Simulation summary

LDA (VWN) predicts that NbRuMo2 (F-43m) (remark: doubtful) has an average electron speed at the Fermi level of 3.223 10⁵ m/s.
LDA (VWN) predicts that Hf2PdAg (P4/mmm) (lattice parameters set to Lu2PdAg values) (remark: doubtful) has an average electron speed at the Fermi level of 3.190 10⁵ m/s.
AM05 gives YZrLi2 (Fm-3m) (on the lattice of YZrZn2) (remark: doubtful) an average electron speed at the Fermi level of 2.340 10⁵ m/s.
optB88-vdW gives AgLa2Y (P4/mmm) (remark: doubtful) an average electron speed at the Fermi level of 2.757 10⁵ m/s.
HSE06 gives Ta3Ga (P4/mmm) (remark: doubtful) an average electron speed at the Fermi level of 3.427 10⁵ m/s.
HISS+SOC predicts that K2SrIn (P4/mmm) (remark: doubtful) has an average electron speed at the Fermi level of 3.176 10⁵ m/s.
LAK gives ZrIr2Zn (P4/mmm) (remark: doubtful) an average electron speed at the Fermi level of 5.880 10⁵ m/s.
HISS gives Re3Ga (Fm-3m) (remark: doubtful) an average electron speed at the Fermi level of 3.900 10⁵ m/s.
r2SCAN+SOC gives 1T-silicon ditelluride (P-3m1) (lattice parameters set to AsTe2 values) (remark: doubtful) an average electron speed at the Fermi level of 6.853 10⁵ m/s.
HSE06 predicts that Ba2AuCu (Fm-3m) (remark: doubtful) has an average electron speed at the Fermi level of 5.087 10⁵ m/s.
HSE06 predicts that L12 AgCu3 (Pm-3m) (on the lattice of PdCu3) (remark: doubtful) has an average electron speed at the Fermi level of 10.64 10⁵ m/s.
LAK gives CaLu2Ru (P4/mmm) (remark: doubtful) an average electron speed at the Fermi level of 3.695 10⁵ m/s.
PBEsol predicts that La2PdCu (Fm-3m) (remark: doubtful) has an average electron speed at the Fermi level of 3.792 10⁵ m/s.
OFR2 gives Ni2CuIn (P4/mmm) (remark: doubtful) an average electron speed at the Fermi level of 3.903 10⁵ m/s.
LDA predicts that Au3Zn (Cmmm) (lattice parameters set to Au3Ag values) (remark: doubtful) has an average electron speed at the Fermi level of 10.96 10⁵ m/s.
HISS+SOC gives ZrAu2Ga (Fm-3m) (lattice parameters set to ZrCu2Ga values) (remark: doubtful) an average electron speed at the Fermi level of 9.405 10⁵ m/s.
r2SCAN predicts that Lu2TeS (R3m) has an average electron speed at the Fermi level of 3.491 10⁵ m/s.
r2SCAN+SOC gives BaRhZn2 (R-3m) (remark: doubtful) an average electron speed at the Fermi level of 4.027 10⁵ m/s.
PBEsol gives AuIn (I41/amd) (remark: doubtful) an average electron speed at the Fermi level of 9.906 10⁵ m/s.
rSCAN predicts that AuInGa2 (P4/mmm) (lattice parameters set to AuInSn2 values) (remark: doubtful) has an average electron speed at the Fermi level of 8.382 10⁵ m/s.
r2SCAN gives SrPtZn (P-6m2) (remark: doubtful) an average electron speed at the Fermi level of 6.632 10⁵ m/s.
vdW-DF2 predicts that CaPtAs (P-6m2) (remark: doubtful) has an average electron speed at the Fermi level of 5.296 10⁵ m/s.
OFR2 gives trigonal barium silicide (P-3m1) (pressure: 2 GPa) (remark: doubtful) an average electron speed at the Fermi level of 5.492 10⁵ m/s.
BLYP gives Pt2AgZn (P4/mmm) (remark: doubtful) an average electron speed at the Fermi level of 9.069 10⁵ m/s.
revTPSS gives Zr2RuZn (P4/mmm) (remark: doubtful) an average electron speed at the Fermi level of 3.517 10⁵ m/s.
PBEsol predicts that InGa2Sn (P4/mmm) (remark: doubtful) has an average electron speed at the Fermi level of 11.05 10⁵ m/s.
HSE06 gives InGaTe2 (P4/mmm) (pressure: 6 GPa) (remark: doubtful) an average electron speed at the Fermi level of 8.383 10⁵ m/s.
AM05 gives BaCuGe2 (R-3m) (on the lattice of BaPdGe2) an average electron speed at the Fermi level of 5.603 10⁵ m/s.
rSCAN gives GaAg3 (P-6m2) (lattice parameters set to AuAg3 values) (remark: doubtful) an average electron speed at the Fermi level of 11.43 10⁵ m/s.
HSE06 gives TaMoW2 (Fm-3m) (lattice parameters set to TaNbW2 values) (remark: doubtful) an average electron speed at the Fermi level of 9.048 10⁵ m/s.
PBEsol predicts that BaIr2Cd (R-3m) (remark: doubtful) has an average electron speed at the Fermi level of 2.990 10⁵ m/s.
r2SCAN gives AgCdSn (I4mm) (remark: doubtful) an average electron speed at the Fermi level of 10.97 10⁵ m/s.